{"compound": "amorphous TiO2 with 4.1 OH per nm²", "system": "reaction O-H* + Hf(OtBu)4 → O-Hf(OtBu)3* + tBuOH (Hf(OtBu)4 = tetrakis(tert-butoxo)hafnium), 1.46 nm² cell, gas at 10 Pa", "method": "transition-state theory on ωB97M-V//r2SCAN+rVV10", "remark": "r2SCAN+rVV10 missed its lab check on sticking probabilities; an upper limit; no saddle was found; one patch of a glass that a learned potential made; the path is probably at a poor site", "log10 of the reaction probability per collision (250 °C)": 0.0}
{"compound": "bare W(110)", "system": "reaction [C4H9O3P]H* + MoO2Cl2 → [C4H9O3P]MoOCl2(OH)* at a full inhibitor layer of butylphosphonic acid (bound by BuPO3H2 → PC4H10O3* + ½ H2; 5.4 per nm²), less one molecule per cell,, 1.48 nm² cell, gas at 10 Pa", "method": "transition-state theory on rev-vdW-DF2//r2SCAN+rVV10", "remark": "not checked against measurements; from a constrained structure, not a true saddle; its electronic state is in doubt; the reference layer relaxed to a lower form; the top may be a constrained point on the way into the layer; with estimated vibrations", "log10 of the reaction probability per collision (400 °C)": -3.6}
{"compound": "clean TiN(100) surface", "system": "reaction Hf(NMe2)4 → C8H23HfN4* + H* (by C-H scission, on the surface's metal atoms; Hf(NMe2)4 = tetrakis(dimethylamido)hafnium) at a full inhibitor layer of acetic acid (bound by AcOH → C2H3O2* + ½ H2; 5.6 per nm²), 1.78 nm² supercell, gas pressure 10 Pa", "method": "transition-state theory on r2SCAN+rVV10", "remark": "not checked against measurements; from a constrained structure, not a true saddle; with estimated vibrations", "log10 of the reaction probability per collision (250 °C)": -35.5}
{"compound": "a-Si3N4 with 4.3 NH2/nm² and 4.3 NH/nm²", "system": "reaction N-H* + SiHCl3 → N-SiHCl2* + HCl, 1.16 nm² supercell, gas pressure 10 Pa", "method": "transition-state theory on HSE06-D3(BJ)//r2SCAN+rVV10", "remark": "r2SCAN+rVV10 missed its lab check on sticking probabilities; its edge-sharing tetrahedra may be unusually reactive; one patch of a glass that a learned potential made; the slab has a lower form", "log10 of the reaction probability per collision (250 °C)": -0.3}